Formula	Space group	System	Theory	Remark	Result
AgCa2	No. 140	-	PBEsol	-	density of electronic states g(E) within roughly 0.4 eV on either side of the Fermi level 0.782 states/eV per atom
KCuTe	-	(11-20) film, about 11 Å thick (on the ordered crystal's own axes)	PBEsol	-	CBM depth below vacuum 2.67 eV
NiPtO3	R-3	-	HSE06	not the ground state	largest atomic spin magnetic moment 1.722 μ_B
Ti2Se3 (11-20) surface	No. 167	12.5 Å thick	r2SCAN+D3(BJ)-ATM	-	surface energy 0.90 J m⁻²